Calculations on YbSb2O4Cl (P4/mmm) with SevenNet-0 (machine-learned potential) yield an atomic volume of 15 Å^3/atom.
With GGA-PBEsol, we obtain for Ga2Te3 (Cc) an atomic volume of 30 Å^3/atom.
With GGA-PBEsol, we obtain for Cu2SiSe3 (Cmc21) an atomic volume of 20 Å^3/atom.
With SevenNet-0 (machine-learned potential), we obtain for calcium magnesium hafnium nitride (CaMg2Hf9N3) (P-3m1) an atomic volume of 19 Å^3/atom.